First-principles data

Within transition-state theory on optB88-vdW//r2SCAN+rVV10, the reaction AlMe3 → AlMe2* + Me* (AlMe3 = trimethylaluminium) at a full inhibitor layer of aniline (bound by aniline + OH* → C6H6N* + H2O; 4.5 per nm²), less one molecule per cell, on amorphous Al₂O₃ with 7.2×10¹⁴ OH/cm² (1.11 nm² surface unit cell, gas-phase pressure of 10 Pa) (remark: not checked against measurements; one patch of a glass that a learned potential made; the slab has a lower form; with estimated vibrations) is found to have a log10 of the surface reaction rate constant relative to the adsorbed state, k in s⁻¹, T = 250 °C of 3.8.